First-principles data

fluorite-type tin dioxide (space group Fm3̄m, cubic) by vdW-DF-cx => lowest optical phonon at the zone centre (negative if imaginary) 325.6 cm⁻¹
orthorhombic CdMg₃F₈ (space group Pmmm, orthorhombic), on the lattice of Mg3ZnF8 by PBEsol => lowest optical phonon at the zone centre (negative if imaginary) -109.5 cm⁻¹